formula & space group & functional & result \\
\hline
Mg$_{14}$ZnSn & No. 187 & DFT (r2SCAN) & plasma energy 5.39 eV; rms Fermi velocity ⟨v_F²⟩^(1/2) 8.03 ×10⁵ m/s; ρ·λ 14.2 ×10⁻¹⁶ Ω m²; ω$_p$,min 5.25 eV; max. plasma freq. 5.66 eV; electrical resistivity times electron mean free path (ρ·λ) for transport along the best axis 13.1 ×10⁻¹⁶ Ω m² \\
ErAgGe & P-62m & DFT (r2SCAN) & percentage of solar radiation absorbed by an opaque slab 51 %; luminous transmittance T$_{lum}$ for a 10 nm thin film 24 %; spectral extent of optical hyperbolicity 0.00 eV; average interband dielectric loss factor ε″ over the 800–2500 nm band 18 \\
SmRu$_2$B$_2$ & No. 70 & DFT (r2SCAN) & average volume per atom 14.6 Å³ per atom \\
PuNBr & P4/nmm & r²SCAN+rVV10 & V$_{zz}$ at the N nucleus -0.90 ×10²¹ V/m²; N quadrupolar asymmetry parameter η$_Q$ 0.98; abs(C$_Q$) for N 0.445 MHz; highest-frequency N NQR line 0.443 MHz; V$_{zz}$ at the Br nucleus -4.32 ×10²¹ V/m²; Br quadrupolar asymmetry parameter η$_Q$ 0.01 \\